HSE06 hybrid DFT run on hexagonal Zr₃IrGa₅(101̄0) [P6̄2m], film 23.0 angstroms in thickness finished: WF = 3.59 eV
DFT (PBEsol) run on hexagonal Zr₃Rh₂AuAl₃(101̄0) [P6̄2m], film 18.8 angstroms in thickness finished: WF = 3.97 eV
WC run on Sc3Ga [Pm-3m], (111) surface, 10.0 Å film finished: WF = 3.18 eV
HSE12s run on tetragonal La₄YSe₅(0 0 1) [I4/m], film 9.0 angstroms in thickness finished: WF = 2.22 eV
DFT (PBEsol) run on orthorhombic TaNiB(0 0 1) [Cmcm], film 7.6 angstroms in thickness finished: WF = 4.46 eV
r2SCAN meta-GGA run on tetragonal Nb₈Mn(1 0 0) [I4/mmm], film 19.3 angstroms in thickness finished: WF = 3.75 eV
DFT (PBEsol) run on La2NiCuGe2 [P-6m2], (11-20) surface, 8.3 Å film finished: WF = 3.79 eV
optB86b-vdW run on tetragonal BaCuAlSi₂(1 0 0) [I4̄m2], film 4.3 angstroms in thickness finished: WF = 3.24 eV
r2SCAN meta-GGA run on tetragonal HfZr₄Zn(1 1 0) [P4/mmm], film 6.6 angstroms in thickness finished: WF = 3.97 eV
BLYP run on trigonal HfTiNbN₃(112̄0) [P3m1], film 7.7 angstroms in thickness finished: WF = 2.68 eV
DFT (PBEsol) run on BaSr₂Ga₂Si₂, slab model of the (010) surface, film thickness ~12 Å, plane indexed on the ordered lattice, La replacing the outermost Ba atoms finished: WF = 3.51 eV
DFT (PBEsol) run on rhombohedral Ta₂Mo₅(0001) [R3̄m], film 19.3 angstroms in thickness finished: WF = 4.04 eV